DFT results

Crystal, Space group, Functional, Result
monoclinic ZrNb2Co, "P21/m, No. 11", r²SCAN, magnitude of the Nb quadrupole coupling constant 9.91 MHz; highest-frequency Nb NQR line 1.62 MHz; electric field gradient V_zz at Co 4.97 ×10²¹ V/m²; Co-site field-gradient asymmetry parameter 0.48; magnitude of the Co quadrupole coupling constant 50.5 MHz; highest-frequency Co NQR line 10.6 MHz
orthorhombic Pd5Ga2Ge, "Pbam, No. 55", r²SCAN, magnitude of the Ge quadrupole coupling constant 37.8 MHz; highest-frequency Ge NQR line 6.26 MHz
trigonal HfZrSbP, "P-3m1, No. 164", r²SCAN, magnitude of the Zr quadrupole coupling constant 6.69 MHz; highest-frequency Zr NQR line 2.01 MHz; electric field gradient V_zz at Sb -4.16 ×10²¹ V/m²; Sb-site field-gradient asymmetry parameter 0.00; magnitude of the Sb quadrupole coupling constant 54.6 MHz; highest-frequency Sb NQR line 16.4 MHz
trigonal CsLaGeI6, "P312, No. 149", r2SCAN+rVV10, magnitude of the La quadrupole coupling constant 1.58 MHz; highest-frequency La NQR line 0.338 MHz; electric field gradient V_zz at Ge -1.00 ×10²¹ V/m²; Ge-site field-gradient asymmetry parameter 0.00; magnitude of the Ge quadrupole coupling constant 4.76 MHz; highest-frequency Ge NQR line 0.793 MHz
CuCrZrS4, Cm, r²SCAN, magnitude of the Cr quadrupole coupling constant 7.50 MHz; highest-frequency Cr NQR line 3.81 MHz; electric field gradient V_zz at Zr 3.38 ×10²¹ V/m²; Zr-site field-gradient asymmetry parameter 0.67; magnitude of the Zr quadrupole coupling constant 14.4 MHz; highest-frequency Zr NQR line 4.01 MHz
tetragonal Zr2Co2Pt, "P4/mbm, No. 127", r²SCAN, magnitude of the Co quadrupole coupling constant 39.2 MHz; highest-frequency Co NQR line 8.35 MHz
Ca2PdPt4Sn3, P-4m2, r²SCAN, magnitude of the Pd quadrupole coupling constant 60.3 MHz; highest-frequency Pd NQR line 18.1 MHz
rhombohedral Ba2La2CoTe2O12, "R-3, No. 148", r2SCAN+U, magnitude of the La quadrupole coupling constant 16.4 MHz; highest-frequency La NQR line 3.52 MHz; electric field gradient V_zz at Co 8.94 ×10²¹ V/m²; Co-site field-gradient asymmetry parameter 0.00; magnitude of the Co quadrupole coupling constant 90.8 MHz; highest-frequency Co NQR line 19.4 MHz